Simulation summary

A C atom (in C2H6Al; bonded to 3 H and Al; one of 2 alike) of reacted AlMe3 (split into C2H6Al (on O) and C2H6 (with CH3 from the slab, with no bond to the surface)) on OCH3-terminated α-cristobalite SiO2(101) (4.9 OCH3/nm²) (at a coverage of 0.61/nm²) was studied in r²SCAN on r²SCAN+rVV10 geometries (remark: other products may be lower), where its Bader charge of C (ground state) equals -0.65 e, its Bader charge of C (with the core hole, counting its charge) equals -1.36 e, its adsorbate's gain of Bader electrons with the core hole (which overstates the charge transfer) equals 0.15 and its range of the initial-state C 1s shifts over the like atoms (highest less lowest) equals 0.08 eV.

nitrogen vacancy near the interface of (0001)-oriented GaN with HfO2 (1.5 Å into the GaN from interface 1 (Ga-face (0001) GaN against HfO2), site bonded to 4 Ga) was studied in HSE06 hybrid DFT (remark: one site in one model; the defect moves or rebonds away from this site; this method missed its lab check), where its isotropic Ga-69 hyperfine coupling of the atom with the most spin (charge state +2) equals 1662.9 MHz.

Within r²SCAN with half a core hole, an O atom (neighbours Ga at 1.89 Å (which has 4 O), Ga at 1.92 Å (4 O), In at 2.25 Å (5 O), In at 2.53 Å (5 O); 2.51 Å from the defect) at an O vacancy (charge +2; the missing O was bonded to 1 In and 3 Ga; nearest metals In at 2.0 Å, Ga at 2.2 Å, Ga at 2.4 Å, Ga at 2.8 Å and Ga at 3.3 Å) in amorphous indium gallium oxide with an atomic In:Ga ratio of 1:5 (remark: such values missed their lab check; a learned potential made the glass; includes a lasting rearrangement of the glass) is found to have a shift of the onset of the O K-edge absorption (relative to the same atom without the defect) of 0.20 eV and a shift of the centroid of the O K-edge absorption (relative to the same atom without the defect) of -0.28 eV.

Within r²SCAN+rVV10//rev-vdW-DF2, (CH3)3CNH2* → CH3C(CH2)(CH3)NH2* + H* on Ru(0001) at a DMBD precoverage of 1.3 nm⁻² (1.59 nm² cell, dmbd: 2,3-dimethylbutadiene) (remark: the same calculation in rev-vdW-DF2 missed its lab check on clean surfaces' barriers; the clean surface's cell may differ in width) is found to have an energy of the transition state less that on the clean surface, both relative to the gas of 0.30 eV.

Within HSE06 hybrid DFT, a substitutional Te impurity at the Se site in ordered Mg0.125Zn0.875Se (space group F-43m, No. 216) (ordered-alloy host, Wyckoff position 16e, coordinated by 4 Zn atoms (mean bond length 2.47 Å), elemental reservoirs) (remark: not checked against measurements) is found to have a formation energy with Fermi level in mid gap of 0.70 eV, a most stable charge with Fermi level in mid gap of 0.00 e and a formation energy with Fermi level at valence band top (charge 0) of 0.70 eV.

the gas-phase oxygen atom transfer reaction IrCl3 + N2O → IrOCl3 + N2 was studied in ωB97M-V//ωB97X-D3(BJ), where its Eckart tunneling factor at the highest transition state (100 °C, triplet path) equals 1.6, its Eckart tunneling factor at the highest transition state (200 °C, triplet path) equals 1.3, its Eckart tunneling factor at the highest transition state (300 °C, triplet path) equals 1.2 and its Eckart tunneling factor at the highest transition state (400 °C, triplet path) equals 1.2.

Sn migration by the interstitial mechanism in NbN (space group P-6m2) was studied in PBEsol on r²SCAN geometries (remark: not checked against measurements), where its migration barrier (within the (001) plane) equals 3.14 eV, its upper bound on the migration barrier (in all three dimensions) equals 3.39 eV, its solution energy at the highest saddle (against bulk Sn) equals 16.95 eV, its energy of the true interstitial above the lowest form, where it takes a host atom's site equals 0.59 eV and its migration barrier as a true interstitial, never resting on a host atom's site equals 2.89 eV.

Within r²SCAN+rVV10, N,H-codoped monoclinic HfO2 (P21/c) with N on 3.12% and H on 3.12% of anion sites (Hf32O60N2H2 periodic cell, no epitaxial constraint, relaxed lattice) is found to have a monoclinic angle of 99.6 degrees and a volume per cation site of 34.32 Å³.

Within optB88-vdW//rev-vdW-DF2, the reaction Zr(C2H4)Cp2Cl* → ZrCp2Cl* + C2H4* on Al-terminated D023-ZrAl3(110) (remark: the same calculation in rev-vdW-DF2 missed its lab check; a lower path, on which other bonds change too, may exist; the barrier may be far too high, as the path may not begin at the reactant's lowest pose) is found to have an activation barrier from the adsorbed reactant of 0.62 eV.

An O atom (bonded to 3 In; 2.53 Å from the defect) at an O vacancy holding two H (charge 0; as two H on metals; the missing O was bonded to 3 In and 1 Ga; nearest metals In at 2.1 Å, Ga at 2.2 Å, In at 2.3 Å, In at 2.4 Å and In at 3.3 Å) in amorphous indium gallium oxide with an atomic In:Ga ratio of 3:1 was studied in r2SCAN meta-GGA (remark: such values missed their lab check; a learned potential made the glass), where its quadrupole coupling C_Q of ¹⁷O equals 5.99 MHz and its field-gradient asymmetry η equals 0.31.

Within r2SCAN meta-GGA, interstitial Ge diffusion in ditantalum nitride (Ta2N) (space group P-31m, No. 162) (remark: not checked against measurements; a lower, disordered structure isn't counted) is found to have a migration barrier (within the (001) plane) of 1.84 eV, a migration barrier (in all three dimensions) of 2.41 eV, a solution energy at the highest saddle (against bulk Ge) of 7.15 eV, an energy of the true interstitial above the lowest form, where it takes a host atom's site of 0.53 eV and a migration barrier as a true interstitial, never resting on a host atom's site of 1.32 eV.

Within ωB97M-V/C-PCM//B3LYP-D4, acid hydrolysis of the Si–Ge bond in the SiGe cluster model SiH3-GeH3 by aqueous H3O⁺ (reactants plus 3 explicit H2O, etchant conc. 1 M, direct non-adduct route) (remark: this method missed its lab check; probably too high, as the hydronium must stay beside the bond) is found to have a Gibbs energy of the reactant complex relative to the separated reactants (25 °C) of 48.6 kJ/mol, a Gibbs energy of the transition state relative to the separated reactants (Si-O forms, Si-Ge breaks and 2 H transfers, 25 °C) of 173.0 kJ/mol and a Gibbs energy of the product complex relative to the separated reactants (25 °C) of -6.1 kJ/mol.

The recoil ejection of O from the surface of fluorinated bixbyite In2O3(111) with 3.4 bridging F per nm² (O bonded to 4 In atoms of the slab and 1.83 Å lower than the highest atom, initial velocity along the outward normal, 1.78 nm² supercell, T = 0 K) was studied in r²SCAN+rVV10 on r²SCAN geometries (remark: not checked against measurements), where its frozen-atom removal energy (to take neutral O far away with every atom frozen) equals 6.64 eV.

An ordered monolayer of the carboxylic acid C19H38O2 (R-COOH → RCOO* + H*, R = octadecyl, H* on a surface anion) on clean hexagonal La2O3(0001) (coverage 2.99 molecules nm⁻², 2 per surface cell) was studied in rev-vdW-DF2 (remark: includes a rearrangement of the surface), where its number of gauche bonds in the tails equals 0 per cell, its mean number of bonds to the surface equals 4 per molecule and its mean bond length from the molecule's O to the surface's La equals 2.79 Å.

anatase-phase TiO2 with 1 Ti replaced by W and 2 O replaced by N in a cell of 16 formula units (minimum-energy configuration among those sampled, fully optimized, Pm symmetry, axes as in undistorted anatase, ordered a ≤ b) was studied in PBEsol on r²SCAN+rVV10 geometries (remark: not checked against measurements), where its mean Born effective charge of Ti along a equals 6.59 e, its mean Born effective charge of Ti along b equals 6.52 e, its mean Born effective charge of Ti along c equals 5.73 e, its mean Born effective charge of W along a equals 6.38 e, its mean Born effective charge of W along b equals 7.04 e and its mean Born effective charge of W along c equals 6.11 e.

A Si vacancy neighboring a substitutional Sn impurity at the Ge site in zinc-blende Si0.5Ge0.5 (an ordered alloy, charge +1, spin 1/2, about Cs symmetry, nucleus: Si with 4 Ge at 2.39 to 2.40 Å, 2.4 Å from the atom with the most spin, mean of 2 alike) was studied in HSE06 hybrid DFT (remark: sensitive to the k-mesh), where its net spin on the atom (in its Voronoi cell) equals 0.037 electrons, its net s spin on the atom (in its PAW sphere) equals 0.001 electrons, its net p spin on the atom (in its PAW sphere) equals 0.011 electrons and its net d spin on the atom (in its PAW sphere) equals 0.003 electrons.

An O atom (bonded to 4 In; to 3 In without the defect; 2.33 Å from the defect) at an O vacancy with one H 3.7 Å away (charge -1; as H on metal; the missing O was bonded to 3 In; the metals nearest to the vacant site are In at 1.9 Å, In at 2.0 Å, In at 2.4 Å, In at 2.7 Å and Zn at 4.0 Å) in amorphous indium zinc oxide with an atomic In:Zn ratio of 5:1 was studied in r2SCAN meta-GGA (remark: not checked against measurements; a learned potential made the glass; the structure isn't a minimum in HSE06; it may ionize in a larger cell; metals trap two of the electrons, and in HSE06 such forms are almost never as stable as charge +1; without the cell's charged background, about 0.2 eV higher per unit of positive charge; with the core hole its sign may differ), where its initial-state O 1s binding-energy shift (relative to its element's mean in the defect-free film) equals -0.18 eV and its initial-state O 1s binding-energy shift (relative to the same atom without the defect) equals 0.09 eV.

Within PBEsol (partly with r²SCAN force constants) + T-matrix and Boltzmann transport, Mn on Si's site in diamond cubic Si (space group Fd-3m) (charge +1, 2 unpaired electrons, no free-carrier scattering, 1e20 defects/cm³) (remark: the same calculation in r2SCAN missed its lab check on dopants that give free carriers; leaves out scattering by the defect's spin or reorientation; from a small supercell, whose images affect the defect strongly; sensitive to a small gap between the defect's levels) is found to have a lattice thermal conductivity at 300 K (free paths limited by boundaries to 20 nm) of 11.0 W/(m K), a lattice thermal conductivity at 300 K (free paths limited by boundaries to 100 nm) of 19.9 W/(m K) and a lattice thermal conductivity at 300 K (free paths limited by boundaries to 1000 nm) of 31.9 W/(m K).

the association complex formed by Hf(CH3O)(CH3)3 and Al(CH3)3 in the gas phase before they exchange ligands to yield Hf(CH3)4 and Al(CH3O)(CH3)2 (multiplicity = 1) was studied in r²SCAN-D4//ωB97X-D3(BJ) (remark: not checked against measurements), where its enthalpy at 298 K relative to the separated reactants equals -80.9 kJ/mol.

the gas-phase reaction CH3CH2NH2 → CH2NH2 + CH3 was studied in ωB97M-V//PBE0-D3(BJ) (remark: not checked against measurements), where its reaction enthalpy at 298 K equals 343.1 kJ/mol.

Within rev-vdW-DF2, the Al(CH3)2Cl* + CuCl* → Al(CH3)2Cl2* + Cu* reaction on η2-phase CuAl(001) (Al/Cu-terminated, b < c < a) is found to have a Cu-Cl distance in the transition state (breaking bond) of 3.57 Å, a Al-Cl distance in the transition state (forming bond) of 3.01 Å, a magnitude of the transition state's imaginary frequency (rigid slab) of 27 cm-1, a net Bader charge on the adsorbate in the transition state of -1.96 e and a zero-point correction to the forward barrier of 0.00 eV.

Within RPBE ΔSCF on r²SCAN+rVV10 geometries, an N atom (bonded to 2 H and C, and to Cu of the surface) of intact adsorbed (3-aminopropyl)triethoxysilane on Cu(111) (clean surface) (at a coverage of 0.67/nm²) (remark: not checked against measurements) is found to have a core-level N 1s binding-energy shift (relative to N bonded to 2 H and C in gaseous APTES, after adding the adsorbate-free surface's work function) of -0.17 eV.

Within r²SCAN+rVV10//rev-vdW-DF2, AlI3 on Al/Ni-terminated NiAl(110) in the presence of preadsorbed chlorine (7.5 × 10¹⁴ atoms/cm²) (surface cell area 0.94 nm²) (remark: the same calculation in rev-vdW-DF2 missed its lab check on clean surfaces; it may split as it lands; it binds differently on the clean surface) is found to have a change in adsorption energy from the clean surface (positive if weaker) of 0.86 eV.

Within PBEsol on HSE06 geometries, Mo on Ge's site in rutile GeO2 (space group P42/mnm) (charge 0, spin 1, about D2h symmetry, nucleus: Ge with 6 O at 1.86 to 1.91 Å, 3.47 Å from the atom with the most spin, mean of 4 alike) (remark: the isotropic part lacks core polarization) is found to have an isotropic ⁷³Ge hyperfine coupling a of -11.2 MHz and an axial ⁷³Ge hyperfine coupling b (A∥ = a + 2b) of -0.26 MHz.